Calculated properties

With r²SCAN+rVV10, we obtain for the etch step (*O)2SiF2 + CF3(g) → (*O)SiF2• + *OCF3 (CF3• breaking the Si-O back bond, from the O side) on a-SiO2 with 4.1 F atoms/nm² (site with one Si initially coordinated to two F (1.56, 1.58 Å) and two O (1.60, 1.61 Å), cleavage of its 1.61 Å bond, 1.45 nm² surface cell) (remark: one patch of a glass that a learned potential made; one site of one small amorphous model; the surface is metastable, as it has a lower form; charges from the smooth valence density) a Bader charge of the reacting O atom at the transition state of -1.48 e, a Bader charge of the reacting Si atom at the transition state of 2.98 e and a Bader charge of the reacting C atom at the transition state of 2.30 e. Calculations on the reaction O-H* + (O)2InMe* → (O)3In* + CH4 (later ligand exchange; following O-H* + InMe3 → O-InMe2* + CH4 and then O-H* + O-InMe2* → (O)2InMe* + CH4; the grafted In is bonded to two O and one OH of the surface) on hydroxylated α-Al2O3(0001) surface bearing 15.3 bridging OH per nm² (simulation cell of area 1.37 nm²) with r²SCAN+rVV10 (remark: charges from the smooth valence density) yield a Bader charge on the reacting O atom in the transition state of -1.45 e, a Bader charge on the reacting H atom in the transition state of 0.42 e, a Bader charge on the reacting In atom in the transition state of 1.82 e and a Bader charge on the reacting C atom in the transition state of -0.46 e.